DFT results

| formula | case | functional | remark | result |
|---|---|---|---|---|
| α-cristobalite SiO2(101) with 4.9 Q3 silanols (single Si-OH) per nm² | reaction O-H* + Ni(EtCp)2 → O-Ni(EtCp)* + EtCpH (first ligand exchange), 1.63 nm² cell | transition-state theory on rev-vdW-DF2//r2SCAN+rVV10 | r2SCAN+rVV10 missed its lab check on barriers; a higher saddle may lie on the way; the products lie above the transition state | log10 k_ads→TS (k in s⁻¹) at 100 °C 1.1; log10 k_ads→TS (k in s⁻¹) at 200 °C 3.4; log10 k_ads→TS (k in s⁻¹) at 300 °C 4.9; log10 k_ads→TS (k in s⁻¹) at 400 °C 6.0 |
| (001)-oriented Si with an otherwise H-saturated 2×1 surface reconstruction | reaction Ga(CH3)2* + H* → GaCH3* + CH4(g) (elimination from an adsorbed fragment; the group's CH3 leaves with the other site's H, and its Ga atom bonds to that site) at neighbouring atoms of two dimers in one row (Si-Ga(CH3)2 and Si-H), 2.36 nm² cell | transition-state theory on r2SCAN+rVV10 | not checked against measurements | barrier-crossing rate constant at 400 °C expressed as log10(k/s⁻¹) -1.2; barrier-crossing rate constant at 600 °C expressed as log10(k/s⁻¹) 1.9; barrier-crossing rate constant at 800 °C expressed as log10(k/s⁻¹) 3.9; barrier-crossing rate constant at 1000 °C expressed as log10(k/s⁻¹) 5.2 |
| (0001) surface of β-Si3N4 terminated by NH2 (6.0 nm⁻²) and NH (6.0 nm⁻²) | etch step (*N)SnF3 + HCl(g) → *NH + SnClF3(g) (HCl breaking the last Sn-N back bond; once the site has reacted with 2 HF; Sn in place of the reacting Si atom; the site also has a dative bond to *NH; the site also has a dative bond to *NH2), 1.50 nm² cell | transition-state theory on HSE06-D3(BJ)//r2SCAN+rVV10 | r2SCAN+rVV10 missed its lab check on barriers; a higher saddle may lie on the way; a proton is already shared or passed in the adsorbed state; the products lie above the transition state; the saddle covers only a later part of the step | log10 of the elementary-step rate constant in s⁻¹ from the adsorbed state at T = 25 °C -10.5; log10 of the elementary-step rate constant in s⁻¹ from the adsorbed state at T = 250 °C -0.5; log10 of the elementary-step rate constant in s⁻¹ from the adsorbed state at T = 600 °C 4.9 |
| otherwise clean Ge(001)-2×1 | reaction SiCl3* → SiCl2* + Cl* (decomposition of an adsorbed fragment; the group's Cl moves to a surface Ge atom that is bonded to its site, and its Si atom bonds to a surface Ge atom that is bonded to its site) at neighbouring atoms of two dimers in one row (Ge-SiCl3 and Ge-Cl), 2.56 nm² cell | transition-state theory on RPBE//r2SCAN+rVV10 | r2SCAN+rVV10 missed its lab check on barriers; a state with two lone dangling bonds may have a lower, spin-polarized form | decadic logarithm of the kinetic constant for passing over the barrier, k in s⁻¹, at 300 °C 3.3; decadic logarithm of the kinetic constant for passing over the barrier, k in s⁻¹, at 400 °C 4.7; decadic logarithm of the kinetic constant for passing over the barrier, k in s⁻¹, at 500 °C 5.7 |